DFT results

| Compound | Symmetry | Case | Theory | WF [eV] |
|---|---|---|---|---|
| Rh3Cu7 | C2/m | (100) face, 12.9 Å thin film | HSEsol | 4.46 |